Formula & Case & Theory & Remark & Result \\
\hline
the aqueous oxidation of the Si-Si bond of Si(SiH3)3-SiH3 (a cluster model of silicon) by H2O2 & 3 further explicit waters, etchant at 1 mol/L, multistep oxidation & r²SCAN-D4/SMD//B3LYP-D4 & this method missed its lab check & free energy of the pre-reaction complex with respect to the isolated reactants at 25 °C 30.2 kJ/mol; Gibbs energy of the uncleaved intermediate referenced to infinitely separated reactants at 25 °C 87.5 kJ/mol; ΔG(25 °C) for separated reactants → TS2 (Si–Si and O–O cleavage with Si–O formation and H transfer) 84.3 kJ/mol; free energy of the product complex with respect to the isolated reactants at 25 °C -426.2 kJ/mol \\
aqueous-phase reaction of H₃PO₄ with SiH₂(OSiH₃)–OSiH₃ (hydrogen silsesquioxane cluster model) that breaks the Si–O bond & 3 further explicit waters, etchant at 1 mol/L, associative path & r²SCAN-D4/SMD//B3LYP-D4 & this method missed its lab check & free energy of the pre-reaction complex with respect to the isolated reactants at 25 °C 27.8 kJ/mol; ΔG of TS1 for Si-O bond formation at 25 °C with respect to the separate reactants 61.9 kJ/mol; relative Gibbs energy of intermediate 1 (adduct, 25 °C, separated reactants = 0) 57.7 kJ/mol; ΔG(separated reactants → TS2) at 25 °C (H transfer) 62.1 kJ/mol; G(INT2, adduct) − G(separated reactants) at 25 °C 63.2 kJ/mol; free energy of the product complex with respect to the isolated reactants at 25 °C 31.7 kJ/mol \\